With r2SCAN+rVV10, we obtain for cubic TaFeF$_6$ in #225 (uniaxial strain ∥ [001]: +2%, transverse dimensions constant) a N(E) within ~0.2 eV of E$_F$ of 0.630 states/eV per atom, a spin polarization near the Fermi level of -100 %, a max. atomic spin moment m$_s$ of 3.416 μ_B, a ΔE vs. the undeformed cell of -1.919 meV/atom and a uniaxial stress (+ tensile, − compressive) of 2.060 GPa.

Calculations on orthorhombic CuNiZr$_4$ in #65 with MACE-MPA-0 (machine-learned potential) yield a wavenumber of the lowest-lying optical phonon at the Brillouin zone centre (negative if imaginary) of 20.30 cm⁻¹.

With r2SCAN, we obtain for cubic Au$_3$MgB in #221 a mass density of 12.42 g/cm^3, an avg. NN distance r$_{NN}$ of 2.369 Å, a lattice parameter a of 4.375 Å and a ⟨d$_{NN}$⟩ (Au site, 2-fold coordination) of 2.187 Å.

With PET-OMAD-S+D3(BJ) (machine-learned potential), we obtain for monoclinic MoW$_2$S$_3$Se$_3$ in #8 a bulk elastic modulus of 77 GPa.